Computed values

AbA AbA-stacked MoSSe bilayer with the lower layer ordered Se-Mo-S and the upper layer S-Mo-Se, from the bottom (under a vertical pressure of 8 GPa, sites lettered from the bottom, anions in capitals) was studied in r²SCAN+rVV10 (remark: not checked against measurements), where its stacking energy (enthalpy) relative to AbA BcB equals 337.53 meV per unit cell and its interlayer distance between facing atomic planes equals 3.135 Å.